monoclinic zirconium oxide [P21/c], O vacancy, threefold O site, neutral by DFT-PBEsol (remark: a lower structure may have been missed; this charge state may not be the stable one) -> distance from the vacancy to the nearest Zr atom 2.02 angstrom, radial distance r from the vacancy to the 2nd nearest of its neighbouring Zr atoms 2.06 angstrom, radial distance r from the vacancy centre (3rd nearest Zr atom) 2.17 angstrom, distance from the vacancy to the nearest O atom 2.46 angstrom, radial distance r from the vacancy to the 2nd nearest of its neighbouring O atoms 2.53 angstrom